Simulation summary

We ran r2SCAN+rVV10 on the etch step (*Ge)(*Si)SiH2 + H(g) → (*Si)SiH3 + *Ge• (H• breaking the Si-Ge back bond, from the Si side; once the site has reacted with 1 H2) on Si0.5Ge0.5(100)-(2×1), with one H on each dimer atom (at a site where one Si atom starts bonded to H at 1.49, H at 1.49, Si at 2.35, Ge at 2.39 Å, 1.22 nm² cell) (remark: one random arrangement of the alloy) and found that its zero-point correction to the reaction energy (from the separated reactants to the product) is 0.20 eV.
When the reaction BH3(g) → BH2* + H* (dissociative adsorption) at the two atoms of one dimer (bare Ge and bare Ge) on clean Ge(001)-2×1 (2.56 nm² cell) is calculated with r2SCAN+rVV10 (remark: other bonds change too), the zero-point correction to the reaction energy (from the separated reactants to the product) is 0.06 eV.
We ran r2SCAN+rVV10 on the etch step CCl4(g) → CCl3 (near the surface, with no covalent bond to it) + Cl (on 1 Al), where the CCl3 is held as a cation (CCl4 breaking its C-Cl bond) on bare (0001) face of alpha-phase Al2O3 (A = 1.37 nm² per surface cell) (remark: the product is barely a minimum) and found that its zero-point correction to the reaction energy (from the separated reactants to the product) is 0.03 eV.
When the etch step (*C)3SiH + F2(g) → (*C)2SiHF + *CF (F2 breaking the Si-C back bond) on (0001)-oriented 4H-SiC in which every outermost silicon atom carries one hydrogen atom (0.98 nm² slab model) is calculated with r2SCAN+rVV10 (remark: a ligand bridges two atoms, which the equation doesn't show; on the hexagonally stacked one of this polytype's two terraces), the zero-point correction to the reaction energy (from the separated reactants to the product) is 0.10 eV.
We ran r2SCAN+rVV10 on the reaction Hf(NMe2)3* → Hf(NMe2)2* + NMe2* (further dissociation; following Hf(NMe2)4 → Hf(NMe2)3* + NMe2*; the grafted Hf is bonded to one N of the surface) on bare TiN(100) (1.16 nm² cell) (remark: its electronic state is in doubt; other bonds change too) and found that its zero-point correction to the reaction energy is 0.00 eV.
When the etch step (*N)3Si(NH2) + HF(g) + NH3(g) → (*N)3SiF + NH3(g) + NH3(g) (HF replacing NH2, with NH3 as the proton's relay) on amorphous Si3N4 surface terminated with 4.3 NH2 and 4.3 NH per nm² (four-coordinate Si site, Si-N = 1.72/1.75/1.77/1.77 Å in the initial state, 1.72 Å bond dissociates, 1.16 nm² periodic cell) is calculated with r2SCAN+rVV10 (remark: its edge-sharing tetrahedra may be unusually reactive; one patch of a glass that a learned potential made; one site of one small amorphous model; the surface is metastable, as it has a lower form), the zero-point correction to the reaction energy (from the separated reactants to the separated products) is 0.04 eV.
When the etch step *IrCl3 + *Cl → IrCl4(g) (the Ir is an adatom, and takes Cl from the terrace) on Ir(111) at a terrace loading of 5.9 Cl/nm² (A = 1.02 nm² per surface cell) is calculated with r2SCAN+rVV10 (remark: the open-shell product is less sure), the zero-point correction to the reaction energy (to the separated products) is -0.04 eV.
When the reaction Ta-O-H* + Hf(NMe2)4 → Ta-O-Hf(NMe2)3* + HNMe2 (next cycle's ligand exchange; following O-H* + TaCl5 → O-TaCl4* + HCl and then O-TaCl4* + H2O → O-TaCl3(OH)* + HCl and then O-TaCl3(OH)* + H2O → O-TaCl2(OH)2* + HCl and then O-TaCl2(OH)2* + H2O → O-TaCl(OH)3* + HCl and then O-TaCl(OH)3* + H2O → O-Ta(OH)4* + HCl; the grafted Ta is bonded to one O and one OH of the surface) on α-cristobalite SiO2(101) surface with a single-silanol density of 4.9 nm⁻² (lateral cell area of 1.63 nm²) is calculated with r2SCAN+rVV10, the zero-point correction to the reaction energy (from the separated reactants to the separated products) is 0.05 eV.